r²SCAN gives S on O's site in monoclinic ZrO2 (P21/c) (on the O site with 3 Zr neighbours at a mean 2.09 Å, net spin 1 μB at charge +5 and 0 μB at charge +4, in a metastable form at charge +4) (remark: it has rearranged away from the named sites; one charge is never the lowest (negative U); an unsure charge correction; one charge would lose its carrier to a band; from an extrapolated curve; such values missed their lab check) a relaxation energy (charge +5, from the geometry of charge +4) of 0.88 eV and a Huang Rhys factor (charge +5, from the geometry of charge +4) of 21.
DD-r2SCAN predicts that a vacancy of Ga in beta-Ga2O3 (C2/m) (on the Ga site with 4 O neighbours at a mean 1.84 Å, net spin 1 μB at charge 0 and 2 μB at charge -1, in a metastable form at charge 0) (remark: one charge is never the lowest (negative U); may be a broken-symmetry spin state; such values missed their lab check) has a relaxation energy (charge 0, from the geometry of charge -1) of 1.25 eV, a Huang Rhys factor (charge 0, from the geometry of charge -1) of 31, an effective phonon energy (charge 0, along the 0/-1 configuration coordinate) of 36 meV, a relaxation energy (charge -1, from the geometry of charge 0) of 1.59 eV, a Huang Rhys factor (charge -1, from the geometry of charge 0) of 37 and an effective phonon energy (charge -1, along the 0/-1 configuration coordinate) of 39 meV.
HISS gives Feᵢ–Zn_{Si} in diamond cubic Si (overall spin moment 4 μB when the defect charge is 0, 3 μB when it is -1) (remark: such values missed their lab check) a relaxation energy (charge 0, from the geometry of charge -1) of 0.10 eV, a Huang Rhys factor (charge 0, from the geometry of charge -1) of 4.9, an effective phonon energy (charge 0, along the 0/-1 configuration coordinate) of 20 meV, a relaxation energy (charge -1, from the geometry of charge 0) of 0.10 eV, a Huang Rhys factor (charge -1, from the geometry of charge 0) of 4.9 and an effective phonon energy (charge -1, along the 0/-1 configuration coordinate) of 21 meV.
r²SCAN gives a vacancy of Ga in InGaZnO4 (P2/m) (with its cations ordered, net spin 0 μB at charge -1 and 1 μB at charge -2, in a metastable form at charge -1) (remark: one charge is never the lowest (negative U); the same atoms are lower as another defect; a lower electronic state was found; less sure for a partly filled level; such values missed their lab check) a relaxation energy (charge -1, from the geometry of charge -2) of 0.31 eV, a Huang Rhys factor (charge -1, from the geometry of charge -2) of 5.6, an effective phonon energy (charge -1, along the -1/-2 configuration coordinate) of 25 meV, a relaxation energy (charge -2, from the geometry of charge -1) of 0.32 eV, a Huang Rhys factor (charge -2, from the geometry of charge -1) of 5.9 and an effective phonon energy (charge -2, along the -1/-2 configuration coordinate) of 28 meV.
HISS predicts that Au_{Si} in alpha-quartz SiO₂ (overall spin moment 2 μB when the defect charge is +1, 1 μB when it is 0) (remark: such values missed their lab check) has a relaxation energy (charge +1, from the geometry of charge 0) of 1.00 eV, a Huang Rhys factor (charge +1, from the geometry of charge 0) of 26, an effective phonon energy (charge +1, along the +1/0 configuration coordinate) of 29 meV, a relaxation energy (charge 0, from the geometry of charge +1) of 1.23 eV, a Huang Rhys factor (charge 0, from the geometry of charge +1) of 30 and an effective phonon energy (charge 0, along the +1/0 configuration coordinate) of 33 meV.
HISS gives Hᵢ–Ca_{Ga} in wurtzite GaN (overall spin moment 1 μB when the defect charge is +1, 0 μB when it is 0) (remark: such values missed their lab check) a relaxation energy (charge +1, from the geometry of charge 0) of 0.69 eV, a Huang Rhys factor (charge +1, from the geometry of charge 0) of 18, an effective phonon energy (charge +1, along the +1/0 configuration coordinate) of 34 meV, a relaxation energy (charge 0, from the geometry of charge +1) of 0.77 eV, a Huang Rhys factor (charge 0, from the geometry of charge +1) of 19 and an effective phonon energy (charge 0, along the +1/0 configuration coordinate) of 37 meV.
DD-r2SCAN predicts that Hfᵢ in monoclinic HfO₂ (P2₁/c) (N↑ − N↓ equivalent to 1 μB at q = +1 and 0 μB at q = 0, higher-lying local minimum at q = 0) (remark: such values missed their lab check) has a relaxation energy (charge +1, from the geometry of charge 0) of 0.80 eV, a Huang Rhys factor (charge +1, from the geometry of charge 0) of 23, an effective phonon energy (charge +1, along the +1/0 configuration coordinate) of 27 meV, a relaxation energy (charge 0, from the geometry of charge +1) of 0.67 eV, a Huang Rhys factor (charge 0, from the geometry of charge +1) of 19 and an effective phonon energy (charge 0, along the +1/0 configuration coordinate) of 24 meV.
DD-r2SCAN predicts that Cr_{Ge} in Ge-I (overall spin moment 2 μB when the defect charge is 0, 3 μB when it is -1) (remark: may be a broken-symmetry spin state; such values missed their lab check) has a relaxation energy (charge 0, from the geometry of charge -1) of 0.12 eV, a Huang Rhys factor (charge 0, from the geometry of charge -1) of 12, an effective phonon energy (charge 0, along the 0/-1 configuration coordinate) of 10 meV, a relaxation energy (charge -1, from the geometry of charge 0) of 0.08 eV, a Huang Rhys factor (charge -1, from the geometry of charge 0) of 8.3 and an effective phonon energy (charge -1, along the 0/-1 configuration coordinate) of 10 meV.